Calculated properties

We ran RPBE on r2SCAN geometries on slip along [001] on the (100) plane of AlRu (#221) (remark: not checked against measurements) and found that its γus (normal relaxation only) is 1772 mJ/m².